DFT results

Mn7C (No. 139) | r2SCAN | energy of formation 0.01 eV/atom
VO2 (No. 29), transition: Curie | HSE06 fit to orders, Monte Carlo | Curie temperature by the fit to orders in HSE06 120 K
Sn2Sb2O5 (No. 20) | r2SCAN+rVV10 | energy of formation -1.52 eV/atom
Ni4Pd5Au3 (P4/mmm) | r2SCAN | energy of formation -0.03 eV/atom
Cs4MgTl4Sn8 (Immm) | HSE06 | calculated band gap 1.29 eV
ordered Ba0.75Sr0.25CaSi (No. 6) | HSE06 | calculated least direct gap 0.69 eV
BaGa4C5 (No. 2) | r2SCAN+rVV10 | volume 16.3 Å³/atom
FeReF7 (No. 15) | r2SCAN+U+rVV10 | volume 14.9 Å³/atom